InGaZnO4 (space group P2/m), vacancy of O next to a vacancy of O, Ga and Zn ordered in rows, charge +1, spin 1/2, on the O site with 3 In and 1 Zn at a mean 2.12 Å and the O site with 3 In and 1 Zn at a mean 2.12 Å, about C2h symmetry, nucleus: O with 1 Zn at 1.98 Å and 3 In at 2.15 to 2.17 Å, 3.91 Å from the atom with the most spin, mean of 4 alike; r2SCAN on HSE06 geometries (remark: this charge is never the stable one; in a test radical the isotropic part was over 25% off the all-electron value); isotropic ¹⁷O hyperfine coupling a -9.73 MHz; axial ¹⁷O hyperfine coupling b (A∥ = a + 2b) -1.76 MHz
alpha-Al2O3 (space group R-3c), Zn on Al's site next to interstitial H, charge +2, spin 1, about C1 symmetry, nucleus: O with 4 Al at 1.87 to 2.02 Å, 2.49 Å from the atom with the most spin; HSE06; isotropic ¹⁷O hyperfine coupling a -9.05 MHz; axial ¹⁷O hyperfine coupling b (A∥ = a + 2b) -10.9 MHz; quadrupole coupling eQVzz/h of ¹⁷O -0.96 MHz; field-gradient asymmetry η 0.81; net spin on the atom (in its Voronoi cell) 0.123 electrons; net s spin on the atom (in its PAW sphere) 0.003 electrons